Simulation summary

Calculations on Sr7CaPt2O12 (R32) with r2SCAN yield an EFG tensor eigenvalue Vzz for Ca of -5.26 ×10²¹ V/m², a Ca quadrupolar asymmetry parameter ηQ of 0.00, an absolute value of the nuclear quadrupole coupling constant of calcium of 5.19 MHz and a frequency of the uppermost Ca NQR line of 1.11 MHz. With r2SCAN+rVV10, we obtain for C10H11NO3S (P-1, no. 2) a C45 of -1.8 GPa, a C46 of 0.3 GPa and a C56 of 0.3 GPa. With r2SCAN, we obtain for Au2CuTi (Pmmn, no. 59) an absorption cross section per unit volume of a small sphere in water from 400 to 700 nm of 14 μm²/μm³ and an absorption cross section per unit volume of a small sphere in water from 700 to 1350 nm of 5.4 μm²/μm³. Calculations on PrMn2Si2 (I4/mmm) with r2SCAN yield a max. spin moment in a sphere (excl. 4f moments) of 3.46 μB. Calculations on Co7Ge6Ti4 (Im-3m, no. 229) with r2SCAN yield an average Bader volume of Ti of 9.8 Å³, an average Bader volume of Co of 12.5 Å³ and an average Bader volume of Ge of 15.6 Å³. Calculations on BiIn3Sn (C2/m, no. 12) with r2SCAN+rVV10 yield a per-atom electron population of the occupied In(5s) states of 1.3, an indium 5s band centre (filled states only, Fermi level at zero) of -4.91 eV, a per-atom electron population of the occupied In(5p) states of 1.8, an indium 5p band centre (filled states only, Fermi level at zero) of -3.44 eV, a per-atom electron population of the occupied Sn(5s) states of 1.5 and a tin 5s band centre (filled states only, Fermi level at zero) of -6.86 eV. With r2SCAN, we obtain for La8Rh3Ir (Cm) (remark: elastically unstable) a C44 of 18.7 GPa, a C55 of 6.6 GPa, a C66 of -1.2 GPa, a C15 of 0.6 GPa, a C25 of -5.9 GPa and a C35 of -0.3 GPa. Calculations on ClCs2I5Pu (Cm, no. 8) with r2SCAN+U yield a normalized first moment of the occupied I 5p projected density of states about the VBM of -1.10 eV, a per-atom electron population of the occupied Cl(3p) states of 5.4 and a normalized first moment of the occupied Cl 3p projected density of states about the VBM of -2.39 eV.